compound & system & method & remark & result \\
\hline
aminated (001) surface of monoclinic HfO$_2$, with 3.8 bridging NH$_2$ and 3.8 bridging OH per nm² & etch step *Hf + *OH + HBr(g) → *Hf-Br + H2O(g) (HBr turning OH into H2O), 1.06 nm² surface cell & ωB97M-V//r²SCAN+rVV10 & not checked against measurements; a lower path may exist; other bonds change too; the surface is metastable, as it has a lower form & activation energy of the reverse reaction, measured from the adsorbed products 1.48 eV; effective activation energy E$_a$,eff (largest uphill climb from any state to a later one, desorption included) 2.35 eV \\
bare wurtzite ZnO(10-10) & Cl atom (in Cl2Hf; bonded to Hf, and to Zn of the surface; one of 2 alike) of the adsorbed product of the step HfCl3* → HfCl2* + Cl* (earlier: HfCl4 dissociates at its bond to Cl), coverage 0.75 per nm² & r²SCAN ΔSCF on r²SCAN+rVV10 geometries & not checked against measurements; the product may have lower forms & Cl 2p3/2 core-level shift (CLS) from the line of Cl bound to Hf in gas-phase HfCl$_4$ -2.04 eV; initial-state Cl 2p3/2 chemical shift referenced to Hf-bonded Cl in the free HfCl$_4$ molecule -0.75 eV; electronic relaxation part of the chlorine 2p3/2 XPS shift, referenced to Cl attached to Hf in HfCl$_4$ vapour -1.29 eV \\